Simulation summary

At the r2SCAN+rVV10 level, Pb substituting for Ge in PdTi2Ge2 (P4/mbm) (25% Pb) shows a density of states within about 0.4 eV of the Fermi level of 0.752 states/eV per atom.
At the MACE-MPA-0 (machine-learned potential) level, rhodium on the iridium site (Rh(Ir)) in EuIrAl4Si2 (P4/mmm) (on 1 of 4 sublattice sites) shows a substitution energy of 0.2 eV.
At the DFT (r2SCAN) level, Co3NiCu3 (I4mm) shows a volume of 11 Å³/atom.
At the DFT (PBEsol) level, the (110) face of SrMg2CrN4 (Pmn21) (thickness t = 8.8 Å) shows an electron affinity of 1.3 eV.
At the DFT-LDA level, the (110) face of orthorhombic Ti3Sn (thickness t = 15.0 Å) (remark: doubtful: it includes the strain energy of another functional's geometry) shows a surface energy of 1.8 J/m2.
According to HSEsol, RhCo3Ni2 (Pm) has a calculated band gap of 0.0 eV.
According to hybrid DFT (HSE06), the (101) face of Nb3B2 (P4/mbm) (thickness t = 4.3 Å) has a calculated band gap of 0.0 eV. In experiments on bulk Nb3B2 (P4/mbm), the band gap is 0 eV (metallic, no gap).
According to PET-OMAD-S (machine-learned potential), zirconium on the titanium site (Zr(Ti)) in Heusler TiCu2Al (on 1 of 8 sublattice sites) has a substitution energy of -0.1 eV.
At the N12-SX level, AlGaP2Te4Se4 (P1) (remark: doubtful: it includes the strain energy of another functional's geometry) shows an energy of mixing from AlPTe2Se2 and GaPTe2Se2 in the P1 structure of -0.031 meV/atom.
At the PET-OMat-S (machine-learned potential) level, Ca2Cu3AlSn4 (P-4m2) shows a volume of 22 Å³/atom.
According to rVV10, MnSbTe (P3m1) has a lowest optical phonon at the zone centre (negative if imaginary) of 95.92 cm⁻¹.
According to PET-OMat-S (machine-learned potential), Co substituting for Ni in NiSeS (P213) (1 in 8) has a substitution energy of -0.2 eV.
At the PET-OMat-S (machine-learned potential) level, Li substituting for W in HfWSi (Pnma) (1 in 8) shows a substitution energy of 0.8 eV.
At the SG4 level, the (11-20) face of CsScGeBr6 (P312) (thickness t = 7.0 Å) shows an ionization potential of 6.5 eV.
At the mBEEF level, Sr2Pb4Te3Se3 (C2/m) shows an electron effective mass of 0.19 m_e.
At the r2SCAN+rVV10 level, bismuth on the silver site (Bi(Ag)) in Ag3NO3Se (R3c) (on 1 of 12 sublattice sites) shows a substitution energy of 0.7 eV.
According to hybrid DFT (HSE06), chlorine on the fluorine site (Cl(F)) in manganese fluorotitanate (MnTiF6) (Fm-3m) (on 1 of 24 sublattice sites) has a calculated widest gap near the Fermi level of 3.554 eV, a calculated gap between filled and empty levels of 3.554 eV, a net spin moment of the cell of 20 μB and a largest spin moment on one atom of 4.457 μB.
At the hybrid DFT (HSE06) level, vanadium on the molybdenum site (site 1 of 3) in Mo3SnS7Te (P3m1) (on 1 of 9 sublattice sites) (remark: doubtful: it includes the strain energy of another functional's geometry) shows a substitution energy of 0.1 eV.
At the DFT-LDA level, the (110) face of Zr8C3N2 (C2/m) (thickness t = 16.7 Å) (remark: doubtful: it includes the strain energy of another functional's geometry) shows a surface energy of 2.5 J/m2.
At the PBEsol+D3(BJ) level, Ag2AlBSe4 (I-4) (remark: doubtful: it includes the strain energy of another functional's geometry) shows a formation energy of -0.3 eV/atom.
At the DFT-LDA level, titanium on the bismuth site (Ti(Bi)) in GeBi2Se4 (R-3m) (on 1 of 8 sublattice sites) (remark: doubtful: the moment doesn't fit the electron count, so bands are partly filled on this k-mesh) shows a net spin moment of the cell of 0.773 μB and a largest spin moment on one atom of 0.617 μB.
According to PET-OMAD-S (machine-learned potential), PtCu4Ag (C2/m) has a bulk modulus of 159 GPa.
According to r2SCAN+D3(BJ), antimony on the tellurium site (Sb(Te)) (site 1 of 4) in HfZr2Se2Te4 (P1) (on 1 of 16 sublattice sites) has a density of states within about 0.4 eV of the Fermi level of 0.196 states/eV per atom.
According to DFT-LDA, FeRuPd2Ni4B4 (Amm2) (remark: doubtful: it includes the strain energy of another functional's geometry) has an energy of mixing from FePdNi2B2 and RuPdNi2B2 in the Fmm2 structure of 11.58 meV/atom.
At the MS-B86bl level, the (0001) face of V2WMo2 (R-3m) (thickness t = 17.7 Å) (remark: doubtful: it includes the strain energy of another functional's geometry) shows a surface energy of 3.3 J/m2.
According to PET-OMAD-S (machine-learned potential), a neutral Si interstitial in Si5C (P2/m) (24-atom cell, Si-rich) has a formation energy of 1.5 eV.
According to DFT (PBEsol), gadolinium on the niobium site (Gd(Nb)) in L12 NbRu3 (on 1 of 8 sublattice sites) has a lattice constant a of 3.871 Å, a mean distance from the doped site to its 12 nearest neighbours of 2.832 Å and a change in volume per atom of 1.556 %.
At the HISS level, a slab cut parallel to the (100) plane of Zr2Ge (thickness ~10 Å, Ti replacing the outermost Zr atoms) shows a density of states within about 0.2 eV of the Fermi level of 0.458 states/eV per atom, a spin polarisation near the Fermi level of -6.69 % and a largest spin moment on one atom of 1.588 μB.
According to DFT (r2SCAN), ScPd4As2 (P42/mnm) has a lattice constant a of 7.606 Å, a lattice constant c of 4.029 Å, a density of 8.840 g/cm³, a mean distance to the nearest neighbour of 2.509 Å and a shortest distance between two atoms of 2.450 Å.
At the OFR2 level, niobium on the tellurium site (Nb(Te)) in Fr4TeO5 (I4) (on 1 of 4 sublattice sites) shows a net spin moment of the cell of 1 μB.
At the MS1 level, Hg substituting for In (next to 4 Hf, 4 In and 4 Mg) in MgHf2In3 (P4/mmm) (16.7% Hg) shows a density of states within about 0.4 eV of the Fermi level of 0.506 states/eV per atom.
At the r2SCAN+SOC level, the (10-11) surface of AlB2-type HfB2 (P6/mmm) (10.6 Å film) shows a density of states within about 0.2 eV of the Fermi level of 0.234 states/eV per atom.